First-principles data

We ran r2SCAN on LaPt6B2 (P6/mmm, #191) and found that its imaginary dielectric function ε_2 (interband only) at 0.5 eV is 35, its imaginary dielectric function ε_2 (interband only) at 0.75 eV is 24, its imaginary dielectric function ε_2 (interband only) at 1 eV is 16, its imaginary dielectric function ε_2 (interband only) at 1.25 eV is 13, its imaginary dielectric function ε_2 (interband only) at 1.5 eV is 17 and its imaginary dielectric function ε_2 (interband only) at 2 eV is 17.
When Y4Sb2PSe (P2/m, #10) is calculated with r2SCAN+rVV10, the imaginary dielectric function ε_2 (interband only) at 0.5 eV is 1.8, the imaginary dielectric function ε_2 (interband only) at 0.75 eV is 0.48, the imaginary dielectric function ε_2 (interband only) at 1 eV is 1.7, the imaginary dielectric function ε_2 (interband only) at 1.25 eV is 4.6, the imaginary dielectric function ε_2 (interband only) at 1.5 eV is 6.1 and the imaginary dielectric function ε_2 (interband only) at 2 eV is 8.1.
We ran r2SCAN on MgPd3In3 (R-3m, #166) and found that its imaginary dielectric function ε_2 (interband only) at 0.5 eV is 52, its imaginary dielectric function ε_2 (interband only) at 0.75 eV is 17, its imaginary dielectric function ε_2 (interband only) at 1 eV is 8.5, its imaginary dielectric function ε_2 (interband only) at 1.25 eV is 7.8, its imaginary dielectric function ε_2 (interband only) at 1.5 eV is 6.0 and its imaginary dielectric function ε_2 (interband only) at 2 eV is 6.3.
We ran r2SCAN on Sc4Mg5Zr (P4/mmm, #123) and found that its imaginary dielectric function ε_2 (interband only) at 0.5 eV is 49, its imaginary dielectric function ε_2 (interband only) at 0.75 eV is 25, its imaginary dielectric function ε_2 (interband only) at 1 eV is 20, its imaginary dielectric function ε_2 (interband only) at 1.25 eV is 21, its imaginary dielectric function ε_2 (interband only) at 1.5 eV is 23 and its imaginary dielectric function ε_2 (interband only) at 2 eV is 21.
We ran r2SCAN on La6RhIr2Pd (R3, #146) and found that its imaginary dielectric function ε_2 (interband only) at 3 eV is 15 and its imaginary dielectric function ε_2 (interband only) at 5 eV is 7.7.
When IrPtBi4 (P2/m, #10) is calculated with r2SCAN+rVV10, the imaginary dielectric function ε_2 (interband only) at 3 eV is 14 and the imaginary dielectric function ε_2 (interband only) at 5 eV is 5.8.
We ran r2SCAN on Hf2Ag (I4/mmm, #139) and found that its imaginary dielectric function ε_2 (interband only) at 0.5 eV is 22, its imaginary dielectric function ε_2 (interband only) at 0.75 eV is 34, its imaginary dielectric function ε_2 (interband only) at 1 eV is 37, its imaginary dielectric function ε_2 (interband only) at 1.25 eV is 25, its imaginary dielectric function ε_2 (interband only) at 1.5 eV is 27 and its imaginary dielectric function ε_2 (interband only) at 2 eV is 18.
We ran r2SCAN on Ti4Mn3Rh (Pmmm, #47) and found that its imaginary dielectric function ε_2 (interband only) at 0.5 eV is 56, its imaginary dielectric function ε_2 (interband only) at 0.75 eV is 42, its imaginary dielectric function ε_2 (interband only) at 1 eV is 37, its imaginary dielectric function ε_2 (interband only) at 1.25 eV is 37, its imaginary dielectric function ε_2 (interband only) at 1.5 eV is 30 and its imaginary dielectric function ε_2 (interband only) at 2 eV is 21.